DFT results

Formula; Space group; Functional; Mean atomic volume [Å3/atom]
InSc2BN4; Cm; PET-OMat-S (machine-learned potential); 14.2
TaNbW₂O₈; Cmm2; DFT-r2SCAN; 11.5